Formula, Symmetry, Method, Bulk modulus [GPa]
TiMoAl4, Amm2, MACE-MPA-0 (machine-learned potential), 141